First-principles data

F3 H6 O3 V1 (#160), under an applied pressure of 6 GPa; PBEsol; V/N 8 Å^3/atom
Au-Mg compound Au3Mg4 (#139); r²SCAN; D(E) averaged from about 0.2 eV below to about 0.2 eV above EF 0.267 states/eV per atom
As1 Hg1 Sb1 (#156), (0001) in-plane biaxial strain of -1%; r²SCAN; strain energy 0.319 meV atom⁻¹; average in-plane stress (tensile positive) -0.291 GPa
ordered Mg0.25Cd0.75Te (#42); HSE06; calculated band-gap energy 1.9 eV
MgV2O4 (magnesium vanadium oxide) (#160); r²SCAN (remark: not the ground state); net magnetic moment μ 0.6 μB per atom
Ge1 Li2 Se3 (#9); sX-LDA; calculated band-gap energy 2.3 eV
NiAs-type MgTe (P63/mmc); r²SCAN; electron band mass 0.29 m₀
Ga2 Mg1 S1 Se3 (#1), uniaxially strained by +1% along [001]; PBEsol; V/N 24 Å^3/atom
lead metastannate (#99); optB86b-vdW; electron band mass 0.26 m₀
Sc2Co3Si (scandium cobalt silicide) (#194); r²SCAN; heat of formation -0.5 eV/atom
Cd-Pd-Ag compound CdPd2Ag (#225); LDA (VWN); D(E) averaged from about 0.2 eV below to about 0.2 eV above EF 0.260 states/eV per atom; average Fermi velocity 8.113 10⁵ m/s
Ti3RuZn2 (P4/mmm), +1% uniaxial strain along [001]; r²SCAN; V/N 15 Å^3/atom
ordered SrTe0.5Se0.5 (#123); LDA; V/N 29 Å^3/atom
Cs4MoS4 (cesium molybdenum sulfide) (#215); PBEsol; V/N 36 Å^3/atom
Rb2BaCd2Se4 (C2/m); HSE06; calculated lowest direct band-gap energy E_dir 2.262 eV
Nb-W-Co compound Nb5WCo4 (#123); WC; D(E) averaged from about 0.2 eV below to about 0.2 eV above EF 1.118 states/eV per atom
Mg-Ta-Rh compound MgTaRh2 (#225); HSE06; calculated band-gap energy 0.0 eV
V-Pd compound VPd5 (#65); PET-OMat-S (machine-learned potential); G_VRH 71.93 GPa; E_VRH 189.5 GPa; Poisson's ratio from the Hill-averaged bulk and shear moduli 0.317; longitudinal sound velocity vl (polycrystalline) 4.979 km s⁻¹; transverse sound velocity vt of the polycrystalline aggregate 2.575 km s⁻¹; Debye temperature from elastic constants 349.0 K
Ta5W4Mo (P4/mmm), +1.5% uniaxial strain along [110]; PBEsol; D(E) averaged from about 0.2 eV below to about 0.2 eV above EF 0.664 states/eV per atom; strain energy 2.396 meV atom⁻¹; longitudinal stress in uniaxial tension (+) or compression (−) 3.273 GPa
SrScAg2Ga2 (P-3m1), +2.25% uniaxial strain along [0001], other dimensions held; HSE06; D(E) averaged from about 0.2 eV below to about 0.2 eV above EF 0.376 states/eV per atom; strain energy 3.346 meV atom⁻¹; longitudinal stress in uniaxial tension (+) or compression (−) 2.043 GPa
Mg-Y-Lu-Co compound Mg3Y2Lu2Co2 (#12), ordered C2/m structure with 75% unlike-atom pairs; HSE06; D(E) averaged from about 0.4 eV below to about 0.4 eV above EF 0.578 states/eV per atom
LiAcFeH6 (lithium actinium iron hydride) (#156); PET-OMat-S (machine-learned potential) (remark: without LO-TO splitting); highest optical phonon frequency at Γ 1764 cm-1
post-perovskite aluminium oxide, under an applied pressure of 6 GPa; DSH; calculated lowest direct band-gap energy E_dir 8.326 eV; vs experimental value: Al2O3 (α (sapphire), R-3c) at ambient pressure: band gap 8.8 eV
CoPSe (P21/c), at 3 GPa; SOGGA11; V/N 15 Å^3/atom